Calculations on HfZr7Fe2Ni2As4 (Cm) with HSE06 yield a density of states within about 0.4 eV of the Fermi level of 0.549 states/eV per atom. Calculations on the (100) surface of Cr2YbSi2 (I4/mmm, no. 139) (3.7 Å film) with mBEEF (remark: doubtful) yield a work function of 4.08 eV. With rev-vdW-DF2, we obtain for PbGaAlBr6 (R3, no. 146) a bulk modulus of 10 GPa. Calculations on YSc2In3Te6 (C2/m) with optB86b-vdW (remark: doubtful: it includes the strain energy of another functional's geometry) yield a formation energy of -0.91 eV/atom. Calculations on neutral Sc on the Al site (Sc_Al) in AlSc4Mg3 (P4/mmm, no. 123) (32-atom cell) with vdW-DF2 yield a density of states within about 0.4 eV of the Fermi level of 1.158 states/eV per atom. Calculations on Br substituting for Se in a sheet of ScSbSeTe2 (1 in 4) with r²SCAN+rVV10 yield a substitution energy of 0.43 eV. Calculations on Cd incorporated on the Al sublattice (Cd_Al) in AlInTe3 (Cc, no. 9) (1 in 6) with RS-DDH yield a calculated widest gap near the Fermi level of 0.931 eV, a net spin moment of the cell of 1 μB and a largest spin moment on one atom of 0.271 μB. Calculations on I substituting for Te (site 1 of 6) in In3SbTe6 (P21/m) (1 in 24) with r²SCAN+D3(BJ) yield a lattice constant a of 12.53 Å, a lattice constant b of 4.214 Å, a lattice constant c of 13.85 Å, a mean distance from the doped site to its 5 nearest neighbours of 3.398 Å and a change in volume per atom of -0.985 %. With LDA, we obtain for a neutral vacant Hf site (Va_Hf) in ordered Hf0.25Ti0.75Zn (P4/mmm, no. 123) (32-atom cell, from the pure elements) (remark: doubtful: it includes the strain energy of another functional's geometry) a formation energy of 2.83 eV. Calculations on Zn2AgAu2Sr (P-3m1, no. 164) with optPBE-vdW yield a density of states within about 0.2 eV of the Fermi level of 0.392 states/eV per atom. Calculations on In6AlGaSb8 (Amm2) with r2SCAN yield an energy of mixing from In3GaSb4 and In3AlSb4 in the I-42m structure of 0.040 meV/atom. With PBEsol, we obtain for CrMgF6 (P312, no. 149) a magnetic moment of 0.25 μB/atom. With LDA, we obtain for AlNi5 (P-62m, no. 189) a magnetic moment of 0.12 μB/atom. Calculations on HgCu2GeS2Te2 (Fmm2, no. 42) with LDA yield a density of states within about 0.2 eV of the Fermi level of 0.086 states/eV per atom. Calculations on the (010) surface of Ga5PAs3Sb (Imm2) (8.1 Å film) with HSE06 yield an electron affinity of 3.76 eV. With r²SCAN+SOC, we obtain for Mo3BaTe3 (P63/m, no. 176) a calculated band gap of 0.00 eV. With LDA, we obtain for Ir2CoNiRh2Al8 (Imm2) a density of states within about 0.4 eV of the Fermi level of 0.416 states/eV per atom. With optPBE-vdW, we obtain for In3N2P (P3m1, no. 156) a density of states within about 0.4 eV of the Fermi level of 0.079 states/eV per atom. Calculations on the (100) surface of MoAl4 (I4/m) (6.5 Å film) with r2SCAN yield a work function of 4.69 eV. Calculations on the (001) surface of Zn4Cu2Y3 (C2/m, no. 12) (7.6 Å film) with r2SCAN yield a work function of 3.67 eV. With HISS, we obtain for the (11-20) surface of ordered In0.25Ga0.75P0.75As0.25 (R3m, no. 160) (9.9 Å film) a calculated band gap of 1.74 eV. Calculations on a neutral vacant Hf site (Va_Hf) (next to 6 Hf, 4 Ir and 4 Zn) in Zn3IrHf4 (Pmmm, no. 47) (32-atom cell) with PBEsol yield a density of states within about 0.4 eV of the Fermi level of 0.546 states/eV per atom. With SevenNet-l3i5 (machine-learned potential), we obtain for PtBa2 (R-3m, no. 166) (remark: without LO-TO splitting) a highest zone-center phonon of 93 cm-1. Calculations on the (110) surface of Sn4Au (I41/a, no. 88) (4.4 Å film) with PBEsol yield a surface energy of 0.51 J/m2.